Computed values

We ran GAM on TiTaGaC (P-3m1, #164) (+1.5% biaxial strain in the (0001) plane) and found that its mean atomic volume is 14 Å^3/atom.
When FePt<sub>5</sub> (Cmmm, #65) is calculated with HSE, the formation energy per atom is -0.4 eV atom⁻¹.